Ga3BNAs3 [Cm, no. 8] / MACE-MPA-0 (machine-learned potential) / K0 58 GPa
Co5Si [Cmmm, no. 65] / HSE06 / theoretical band-gap energy 0.00 eV
Ir4Co [R-3m] / PBEsol / lowest optical phonon frequency at Γ (imaginary shown as negative) 72.87 cm-1
W2MoPt [P4/mmm, no. 123] / PBEsol / K0 313 GPa
BaAu3Ga2 [P6/mmm, no. 191] / r2SCAN (remark: without LO-TO splitting) / highest optical phonon frequency at Γ 169 cm-1
RbAuSeTe2 [C2/c, no. 15] / r2SCAN / ρ 5.728 g/cm³ / mean nearest-neighbour distance 2.778 Å / lattice constant a 6.917 Å / b lattice parameter 12.74 Å / length of lattice vector c 8.317 Å / β (conventional cell) 102.7 degrees
Ta2Nb4C3 [P-3m1, no. 164] / PBEsol / ρ(300 K) 26.7 μΩ-cm
Fe2C [I4/mcm, no. 140] / PET-OMat-S (machine-learned potential) (remark: without LO-TO splitting) / highest optical phonon frequency at Γ 456 cm-1